DFT-LDA gives a cobalt monoselenide(10-10) slab (space group P63/mmc) (12.3 Å film) an average DOS within approximately ±0.2 eV of the Fermi level of 0.863 states/eV per atom.
GGA-PBE predicts that a VWMoSi6(100) slab (space group Fmm2) (9.1 Å film) has an average DOS within approximately ±0.2 eV of the Fermi level of 0.685 states/eV per atom.
GGA-PBEsol gives PtNi3Al4 (space group Cmmm) an average DOS within approximately ±0.2 eV of the Fermi level of 0.398 states/eV per atom, a G_Hill of 69.84 GPa, an aggregate Young's modulus Y (VRH) of 185.5 GPa, a Voigt-Reuss-Hill Poisson ratio ν_VRH of 0.328, a longitudinal sound speed in the polycrystalline material of 5.833 km/s and a vt (polycrystal) of 2.951 km/s.
WC gives Ni3Sn-type lanthanum trialuminide (remark: doubtful) an average DOS within approximately ±0.2 eV of the Fermi level of 0.314 states/eV per atom.